DFT results

- ZnHg3Mg2S6 in P3m1, trigonal: r²SCAN0 computed Eg^dir 2.359 eV
- TiCaP2O8 in C2/m, monoclinic, +3.6% (100) biaxial strain: CAM-B3LYP computed Eg^dir 7.210 eV, median optical excitation energy 15.30 eV
- CsScSe2 in R-3m, rhombohedral: HSE06 computed Eg^dir 2.961 eV, directionally averaged hole effective mass (harmonic mean) 0.407 m_e
- SnHf2S5Se in P3m1, trigonal: LDA computed Eg^dir 1.246 eV
- Sn2Cd3Se3TeS in Cm, monoclinic: HSE06 computed Eg^dir 1.836 eV
- Sn3Cd3S4Se2 in C2/m, monoclinic: N12-SX computed Eg^dir 1.127 eV
- C4H6O2 in Fdd2: HSEsol computed Eg^dir 6.333 eV
- AlScCu2Se4 in I-42m, tetragonal: HSE06 computed Eg^dir 2.442 eV
- Sn4SO7 in R3, rhombohedral: r²SCANh computed Eg^dir 1.679 eV
- C2H6Zn in P21/c, monoclinic, under an applied pressure of 2 GPa: r²SCAN+rVV10 computed Eg^dir 4.822 eV
- C3H12AlN in R3m, rhombohedral, +3.6% (11-20) biaxial strain: DD-r²SCANH computed Eg^dir 9.053 eV
- YLaRb2O4 in P2/m, monoclinic: HSE06 computed Eg^dir 4.626 eV, directionally averaged hole effective mass (harmonic mean) 1.091 m_e
- BaSiP2O8 in C2/m, -2.4% biaxial strain in the (001) plane: HSE06 computed Eg^dir 7.474 eV, mean in-plane normal stress in the tension-positive convention -7.091 GPa
- PbB2S4 in I422, tetragonal, with the lattice vectors of PbB2Se4: r2SCAN computed Eg^dir 2.543 eV
- Cs2BaSrTe2F2 in P4mm, at 6 GPa: evGW0@PBEsol computed Eg^dir 2.407 eV
- Al2CaTe4 in I422, tetragonal: PBEsol computed Eg^dir 1.385 eV
- LaF3 in P63/mmc: LDA computed Eg^dir 6.104 eV; vs expt.: LaF3 (P-3c1): band gap = 9.7 eV
- Mg2TeO5 in Cmcm: HSE06 computed Eg^dir 4.150 eV, median optical excitation energy 11.74 eV
- 3R-Lu2CCl2, +2% uniaxial deformation along [1-100], cell otherwise fixed: PBEsol+D3(BJ) computed Eg^dir 0.921 eV
- SeO3 in Cmcm, orthorhombic, under an applied pressure of 1 GPa: HSE06+D3 computed Eg^dir 4.088 eV
- C2Cl4N3P in Cmcm, orthorhombic, under an applied pressure of 4 GPa: DD-PBE0 computed Eg^dir 5.701 eV
- Zn5CdMgO7 in R3m, rhombohedral: HSE06 computed Eg^dir 1.962 eV
- okayamalite (Ca2B2SiO7): r2SCAN computed Eg^dir 6.714 eV
- Al3Ga2InP6 in P3m1, trigonal: SOGGA11-X computed Eg^dir 3.833 eV